DFT results

Within HISS, an iron-for-gallium substitution (Fe_Ga) in CuAu-I ordered InGaAs2 (net spin moment: 5 μB for charge 0, 4 μB for charge -1) (remark: a lower electronic state was found; such values missed their lab check) is found to have a FWHM at 0 K of the luminescence from electron capture by a centre of charge 0 of 0.11 eV.
Within HSE06, a substitutional palladium atom (Pd_Ge) in α-Ge (net spin moment: 0 μB for charge 0, 1 μB for charge -1) (remark: the spin is unsure; such values missed their lab check) is found to have a FWHM at 0 K of the luminescence from electron capture by a centre of charge 0 of 0.06 eV.
K on Ga's site in β-Ga2O3 (C2/m) (on the Ga site with 6 O neighbours at a mean 2.00 Å, net spin 1 μB at charge -1 and 0 μB at charge -2) was studied in HISS (remark: one charge is never the lowest (negative U); such values missed their lab check), where its FWHM at 0 K of the luminescence from electron capture by a centre of charge -1 equals 0.59 eV.
An antimony-for-yttrium substitution (Sb_Y) in cubic Y2O3 (Ia-3) (Y site, CN = 6 (O), d_avg = 2.28 Å, M = 1 μB (q = -1), 0 μB (q = -2)) was studied in DD-r2SCAN (remark: one charge is never the lowest (negative U); such values missed their lab check), where its FWHM at 0 K of the luminescence from electron capture by a centre of charge -1 equals 0.50 eV.
A defect pair of a phosphorus-for-carbon substitution and a magnesium-for-silicon substitution (P_C–Mg_Si) in 4H-SiC (P63mc) (on the quasi-cubic site of C and the quasi-cubic site of Si, net spin 3 μB at charge +2 and 2 μB at charge +1) was studied in HSE06 (remark: the spin is unsure; such values missed their lab check), where its FWHM at 0 K of the luminescence from electron capture by a centre of charge +2 equals 0.38 eV.
Ta on In's site in zinc-blende InP (F-43m) (net spin 1 μB at charge +1 and 2 μB at charge 0) was studied in HISS (remark: such values missed their lab check), where its FWHM at 0 K of the luminescence from electron capture by a centre of charge +1 equals 0.14 eV and its emission FWHM at 0 K for hole capture in charge state 0 equals 0.14 eV.
Within DD-r2SCAN, Ni on Ti's site in anatase TiO2 (I41/amd) (net spin 0 μB at charge 0 and 1 μB at charge -1) (remark: the same atoms are lower as another defect; such values missed their lab check) is found to have a FWHM at 0 K of the luminescence from electron capture by a centre of charge 0 of 0.61 eV.
Within r2SCAN, a palladium-for-zirconium substitution (Pd_Zr) in monoclinic ZrO2 (P21/c) (net spin moment: 0 μB for charge 0, 1 μB for charge -1) (remark: such values missed their lab check) is found to have a FWHM at 0 K of the luminescence from electron capture by a centre of charge 0 of 0.57 eV.
Zn on Ga's site next to a vacancy of N in wurtzite GaN (P63mc) (net spin 0 μB at charge +2 and 1 μB at charge +1) was studied in r2SCAN (remark: one charge is never the lowest (negative U); such values missed their lab check), where its FWHM at 0 K of the luminescence from electron capture by a centre of charge +2 equals 0.40 eV.
Within r2SCAN, W on Hf's site next to interstitial H in HfZrO4 (Pc) (net spin 1 μB at charge 0 and 2 μB at charge -1, in a metastable form at charge 0) (remark: the host also self-traps holes; such values missed their lab check) is found to have an emission FWHM at 0 K for hole capture in charge state -1 of 0.51 eV.
Within r2SCAN, a defect pair of a germanium monovacancy and a boron-for-germanium substitution (V_Ge–B_Ge) in zinc-blende SiGe (ordered alloy, total magnetic moment 0 μB for q = -1 and 1 μB for q = -2, metastable configuration for q = -1) (remark: the same atoms are lower as another defect; the spin is unsure; the pair isn't bound at some charges; such values missed their lab check) is found to have a FWHM at 0 K of the luminescence from electron capture by a centre of charge -1 of 0.10 eV and an emission FWHM at 0 K for hole capture in charge state -2 of 0.09 eV.
Within DD-r2SCAN, Zn on Sn's site in rutile SnO2 (P42/mnm) (net spin 3 μB at charge +1 and 2 μB at charge 0) (remark: the same atoms are lower as another defect; such values missed their lab check) is found to have a FWHM at 0 K of the luminescence from electron capture by a centre of charge +1 of 0.50 eV.
A defect pair of the hydrogen interstitial and a nitrogen monovacancy (H_i–V_N) in β-Si3N4 (3-fold Si-coordinated N site, mean distance 1.73 Å, total magnetic moment 0 μB for q = 0 and 1 μB for q = -1, metastable configuration for q = -1) was studied in HSE06 (remark: one charge is never the lowest (negative U); such values missed their lab check), where its emission FWHM at 0 K for hole capture in charge state -1 equals 0.55 eV.
A defect pair of the hydrogen interstitial and a titanium-for-aluminum substitution (H_i–Ti_Al) in wurtzite AlN (μ_tot(q = +1) = 1 μB, μ_tot(q = 0) = 0 μB, q = 0 in a metastable atomic configuration) was studied in HSE06 (remark: one charge is never the lowest (negative U); a lower electronic state was found; such values missed their lab check), where its emission FWHM at 0 K for hole capture in charge state 0 equals 0.54 eV.
Within DD-r2SCAN, a defect pair of an oxygen monovacancy and a sodium-for-zinc substitution (V_O–Na_Zn) in wurtzite ZnO (net spin moment: 1 μB for charge 0, 0 μB for charge -1) (remark: one charge is never the lowest (negative U); such values missed their lab check) is found to have an emission FWHM at 0 K for hole capture in charge state -1 of 0.41 eV.
Within HISS, In on Si's site next to S on Si's site in diamond cubic Si (Fd-3m) (net spin 0 μB at charge +1 and 1 μB at charge 0) (remark: such values missed their lab check) is found to have a FWHM at 0 K of the luminescence from electron capture by a centre of charge +1 of 0.06 eV and an emission FWHM at 0 K for hole capture in charge state 0 of 0.08 eV.
A defect pair of a phosphorus-for-silicon substitution and a magnesium-for-silicon substitution (P_Si–Mg_Si) in α-quartz SiO2 (net spin moment: 1 μB for charge 0, 0 μB for charge -1) was studied in r2SCAN (remark: such values missed their lab check), where its FWHM at 0 K of the luminescence from electron capture by a centre of charge 0 equals 0.56 eV and its emission FWHM at 0 K for hole capture in charge state -1 equals 0.53 eV.
Within DD-r2SCAN, a substitutional sodium atom (Na_C) in diamond (C) (net spin moment: 3 μB for charge 0, 2 μB for charge -1) (remark: the spin is unsure; such values missed their lab check) is found to have a FWHM at 0 K of the luminescence from electron capture by a centre of charge 0 of 0.21 eV and an emission FWHM at 0 K for hole capture in charge state -1 of 0.11 eV.
Within HISS, a platinum-for-magnesium substitution (Pt_Mg) in MgO (Fm-3m) (net spin moment: 1 μB for charge +1, 2 μB for charge 0) (remark: a lower electronic state was found; such values missed their lab check) is found to have a FWHM at 0 K of the luminescence from electron capture by a centre of charge +1 of 0.90 eV.
N on S's site in 2H-MoS2 (P63/mmc) (net spin 1 μB at charge 0 and 0 μB at charge -1) was studied in DD-r2SCAN (remark: such values missed their lab check), where its FWHM at 0 K of the luminescence from electron capture by a centre of charge 0 equals 0.06 eV and its emission FWHM at 0 K for hole capture in charge state -1 equals 0.06 eV.
Mo on Ti's site in tetragonal SrTiO3 (I4/mcm) (net spin 0 μB at charge +2 and 1 μB at charge +1) was studied in HISS (remark: depends on the cell's size; may include a distortion of the host itself; such values missed their lab check), where its emission FWHM at 0 K for hole capture in charge state +1 equals 0.61 eV.
A defect pair of an arsenic monovacancy and a boron-for-gallium substitution (V_As–B_Ga) in cubic GaAs (net spin moment: 0 μB for charge +3, 1 μB for charge +2) was studied in HSE06 (remark: one charge is never the lowest (negative U); such values missed their lab check), where its FWHM at 0 K of the luminescence from electron capture by a centre of charge +3 equals 0.08 eV.
Within r2SCAN, a boron-on-nitrogen antisite defect (B_N) in zinc-blende BN (net spin moment: 1 μB for charge +1, 2 μB for charge 0) (remark: the spin is unsure; such values missed their lab check) is found to have a FWHM at 0 K of the luminescence from electron capture by a centre of charge +1 of 0.85 eV.
A defect pair of an oxygen monovacancy and a strontium-for-hafnium substitution (V_O–Sr_Hf) in baddeleyite-type HfO2 (3-fold Hf-coordinated O site, mean distance 2.08 Å, total magnetic moment 0 μB for q = +2 and 1 μB for q = +1, metastable configuration for q = +1) was studied in HISS (remark: one charge is never the lowest (negative U); the host also self-traps holes; such values missed their lab check), where its emission FWHM at 0 K for hole capture in charge state +1 equals 0.54 eV.
A hafnium-for-gallium substitution (Hf_Ga) in cubic GaP (net spin moment: 0 μB for charge +1, 1 μB for charge 0) was studied in DD-r2SCAN (remark: such values missed their lab check), where its FWHM at 0 K of the luminescence from electron capture by a centre of charge +1 equals 0.12 eV and its emission FWHM at 0 K for hole capture in charge state 0 equals 0.12 eV.
C on O's site in hexagonal La2O3 (P-3m1) (net spin 1 μB at charge -1 and 0 μB at charge -2) was studied in HSE06 (remark: such values missed their lab check), where its FWHM at 0 K of the luminescence from electron capture by a centre of charge -1 equals 0.41 eV.
Within HISS, a copper-for-germanium substitution (Cu_Ge) in rutile GeO2 (net spin moment: 4 μB for charge +1, 3 μB for charge 0) (remark: such values missed their lab check) is found to have a FWHM at 0 K of the luminescence from electron capture by a centre of charge +1 of 0.57 eV.
Within DD-r2SCAN, a defect pair of a gallium monovacancy and a tin-for-gallium substitution (V_Ga–Sn_Ga) in InGaZnO4 (P2/m) (ordered cation arrangement, net magnetization 2 μB (q = 0), 1 μB (q = -1)) (remark: one charge is never the lowest (negative U); the spin is unsure; such values missed their lab check) is found to have a FWHM at 0 K of the luminescence from electron capture by a centre of charge 0 of 0.51 eV and an emission FWHM at 0 K for hole capture in charge state -1 of 0.39 eV.
A copper monovacancy (V_Cu) in cuprite (Cu2O) (μ_tot(q = 0) = 1 μB, μ_tot(q = -1) = 0 μB, q = 0 in a metastable atomic configuration) was studied in HSE06 (remark: such values missed their lab check), where its FWHM at 0 K of the luminescence from electron capture by a centre of charge 0 equals 0.13 eV and its emission FWHM at 0 K for hole capture in charge state -1 equals 0.13 eV.
Within DD-r2SCAN, a rhenium-for-indium substitution (Re_In) in bixbyite In2O3 (In site, CN = 6 (O), d_avg = 2.19 Å, M = 0 μB (q = +4), 1 μB (q = +3)) (remark: such values missed their lab check) is found to have a FWHM at 0 K of the luminescence from electron capture by a centre of charge +4 of 0.48 eV.